Computed values

Q: What does RPBE give for the (001) MgV10Cu7 surface (Amm2) (remark: on the MgCu side of (001), C next to Cu, O to Mg)?
A: The dissociation barrier of adsorbed CO2 (RPBE) is 1.18 eV, the RPBE activation energy for CO2 dissociation from the gas phase is 0.34 eV and the RPBE transition-state energy for CO2 dissociation is 0.34 eV.